First-principles data

Crystal	Space group	Method	Remark	E_mix (ref. AgCuCd and AgCuZn, both Imma) [meV/atom]
Ag2Cu2ZnCd	Imm2	SCAN	doubtful: it includes the strain energy of another functional's geometry	0.635